Calculated properties

compound; space group; theory; remark; result
PdPtGe; I-4m2; rMS-RPBEl; doubtful: it includes the strain energy of another functional's geometry; formation energy -0.49 eV per atom
Sb2S2Te; R-3m; rMS-RPBEl; -; computed smallest direct gap 1.014 eV